First-principles data

compound, symmetry, functional, average volume per atom [Å3/atom]
LaPtAl3, "I4mm, tetragonal", vdW-DF3-opt1, 20